Computed values

r²SCAN gives a substitutional P impurity at the S site (PS) in CsAuS in Cmcm (1 in 8) a net spin moment of the cell of 1 μB and a largest spin moment on one atom of 0.363 μB. r²SCAN+SOC gives Ba substituting for La in LaSc5Al4 in P4/mmm (1 in 4) a density of states within about 0.4 eV of the Fermi level of 0.624 states/eV per atom. r²SCAN gives a substitutional W impurity at the Cr site (WCr) in CrAl3 in I4/mmm (1 in 8) a lattice constant a of 3.816 Å, a lattice constant c of 8.087 Å, a mean distance from the doped site to its 12 nearest neighbours of 2.759 Å and a change in volume per atom of 0.241 %. optB88-vdW gives BaMgCu2 (11-20) in P63/mmc (9.0 Å film) (remark: doubtful: it includes the strain energy of another functional's geometry) a surface energy of 0.72 J/m2. r²SCAN gives the (100) surface of HfZr2Ga2 in P4/mbm (10.8 Å film) a density of states within about 0.2 eV of the Fermi level of 1.165 states/eV per atom. HSE06 gives the (110) surface of Pt4NiAg in P4/mmm (7.8 Å film) (remark: doubtful) a work function of 5.15 eV. r²SCAN gives Mg8SiSn3 (111) in Pm-3m (7.7 Å film) an ionization energy of 3.55 eV. r²SCAN gives a neutral Hf-site vacancy (VHf) in Hf2WIrO8 in Cmmm (24-atom cell, from the pure elements) a formation energy of 8.80 eV. r²SCAN gives the (100) surface of Co3PdNi3 in I4mm (5.0 Å film) a work function of 4.64 eV. r²SCAN gives a substitutional Mn impurity at the Cu site (MnCu) in Ti2Pt2NiCuAl2 in P-4m2 (1 in 4) a substitution energy of 0.11 eV. r²SCAN gives the neutral Cu interstitial (Cu(i)) in TlIrCrO6 in P312 (27-atom cell) (remark: doubtful) a density of states within about 0.4 eV of the Fermi level of 0.369 states/eV per atom, a spin polarisation near the Fermi level of 78.51 %, a net spin moment of the cell of 1 μB and a largest spin moment on one atom of 2.202 μB. HSE06 gives a neutral Au vacancy (6-fold site) in SrAu3Sn3 in Pmmn (28-atom cell, from the pure elements) (remark: doubtful: it includes the strain energy of another functional's geometry) a formation energy of 0.72 eV.